r²SCAN predicts that Si-site Sc (ScSi) in quartz (silicon(IV) oxide) in P3$_{2}$21 (charge -1, atom: Si with 4 O at 1.58 to 1.64 Å, 3.2 Å from the defect) has a ground-state Bader charge of Si of 3.21 e and a change in Si Bader charge relative to the perfect crystal of -0.02 e.

r²SCAN on r²SCAN+rVV10 geometries predicts that a surface Si atom (bonded to 3 Co and 2 Si, and to C of the adsorbate; 0.1 Å above the adsorbate-free surface's top heavy atom; one of 2 alike) beside intact adsorbed CpH on clean CoSi$_{2}$(111) surface with Si–Co–Si trilayer termination (adsorption density 0.91 nm⁻²) has a Bader charge on Si in the ground state of 1.01 e and a Si Bader charge (core-hole state, incl. hole charge) of -0.03 e.

r²SCAN gives Si substituting for Ta in amorphous Ta$_{2}$N (site average) (remark: a learned potential made the glass) a Bader charge of Si of 0.79 e, an atoms-in-molecules (AIM) volume of Si of 11.9 Å³, an on-site magnetic moment of Si of 0.0 μB and a d$_{min}$(Si–X), X = any neighbouring atom of 1.83 Å.

r²SCAN gives the F–F complex (FO–FO) in sinoite (disilicon dinitride oxide) (q = 0) a Bader charge on a single Si atom at 2.9 Å from the defect centre of 3.10 e, an average partial charge from Bader analysis of 2 nitrogen atoms 3.0 Å away from the defect center of -2.30 e, an average partial charge from Bader analysis of 2 nitrogen atoms 3.1 Å away from the defect center of -2.30 e, a Bader charge on a single N atom at 4.4 Å from the defect centre of -2.30 e, a Bader charge on a single N atom at 4.6 Å from the defect centre of -2.30 e and a Bader charge on a single O atom at 4.7 Å from the defect centre of -1.63 e.

r²SCAN on r²SCAN+rVV10 geometries predicts that a surface Si atom (bonded to 3 Si, and to C of the adsorbate; 1.5 Å below the adsorbate-free surface's top heavy atom) beside reacted AlMe3 (split into C2H6AlF (with F from the slab, on F) and CH3 (on Si)) on Si(100)-(2×1), with one F on each dimer atom (coverage 0.85 per nm²) (remark: other products may be lower) has a Bader charge on Si in the ground state of 0.84 e and a Si Bader charge (core-hole state, incl. hole charge) of -0.68 e.

r²SCAN on r²SCAN+rVV10 geometries predicts that a Si atom (bonded to N and 3 C) of intact adsorbed SiMe3(NMe2) on clean c-TaN(100) with a distorted structure (adsorption density 0.65 nm⁻²) (remark: the thin slab distorts; the surface is metastable, as it has a lower form; at best metastable, as a reacted form is lower) has a Bader charge on Si in the ground state of 2.84 e.

r²SCAN on r²SCAN+rVV10 geometries gives a surface Si atom (bonded to 2 Si and 4 Ti, and to In of the adsorbate; level with the adsorbate-free surface's top heavy atom; one of 2 alike) beside reacted InMe3 (split into C2H6In (on Si and Ti) and CH3 (on Si)) on clean C54 TiSi$_{2}$(001) surface (adsorption density 0.64 nm⁻²) (remark: the thin slab distorts; the surface is metastable, as it has a lower form; other products may be lower) a Bader charge on Si in the ground state of -0.64 e, a Si Bader charge (core-hole state, incl. hole charge) of -1.17 e and an initial-state ΔBE(Si 2p3/2) range across like atoms (max − min) of 0.09 eV.

r²SCAN gives N on C's site next to a vacancy of C in 4H-SiC in P63mc (4H polytype, charge +1, on the C site with 4 Si at 1.89 Å and the C site with 4 Si at 1.88 to 1.90 Å, atom: Si with 2 C at 1.86 to 1.97 Å and 1 N at 1.90 Å, 1.8 Å from the defect) a ground-state Bader charge of Si of 1.86 e and a change in Si Bader charge relative to the perfect crystal of -0.88 e.

r²SCAN gives the vacancy–Ge complex (VN–GeSi) in beta-trisilicon tetranitride (charge -1, on the N site with 3 Si at 1.73 to 1.74 Å, atom: Si with 3 N at 1.73 to 1.80 Å, 1.7 Å from the defect) (remark: the vacancy's electrons may be shared out unevenly) a ground-state Bader charge of Si of 2.08 e and a change in Si Bader charge relative to the perfect crystal of -1.03 e.

r²SCAN on r²SCAN+rVV10 geometries predicts that a Si atom (bonded to F and 3 C) of intact adsorbed SiMe3F on Ru(0001), with a quarter layer of O in hcp hollows (2×2) (coverage 0.99 per nm²) (remark: the hole is probably overscreened in this small cell) has a Si Bader charge (core-hole state, incl. hole charge) of 2.17 e and a core-hole-induced increase in the adsorbate's Bader electron count (overestimates CT) of 0.30.

r²SCAN on r²SCAN+rVV10 geometries predicts that a surface Si atom (bonded to 4 Ni and Si, and to O of the adsorbate; 0.1 Å above the adsorbate-free surface's top heavy atom) beside intact adsorbed acetone on NiSi(010) (clean surface, Pnma indexing, b = shortest axis) (adsorption density 0.89 nm⁻²) (remark: the thin slab distorts; the surface is metastable, as it has a lower form) has a Bader charge on Si in the ground state of 1.12 e and a Si Bader charge (core-hole state, incl. hole charge) of 0.48 e.

r²SCAN on r²SCAN+rVV10 geometries gives a Si atom (bonded to 2 H, and to 2 Ni of the surface) of intact adsorbed SiH2I2 on NiAl(110) (clean surface) (adsorption density 1.08 nm⁻²) (remark: partly dissociated, with a bond stretched by over 18%) a Bader charge on Si in the ground state of 1.50 e, a Si Bader charge (core-hole state, incl. hole charge) of 0.52 e and a core-hole-induced increase in the adsorbate's Bader electron count (overestimates CT) of 1.31.

r²SCAN on r²SCAN+rVV10 geometries gives a Si atom (in C4H12N2Si; bonded to 2 N, and to 2 Ru and Al of the surface) of reacted SiH2(NMe2)2 (split into C4H12N2Si (on Al and Ru) and 2 × H (on Ru)) on RuAl(110) (clean surface) (adsorption density 1.00 nm⁻²) (remark: other products may be lower) a Bader charge on Si in the ground state of 2.00 e, a Si Bader charge (core-hole state, incl. hole charge) of 1.19 e and a core-hole-induced increase in the adsorbate's Bader electron count (overestimates CT) of 1.51.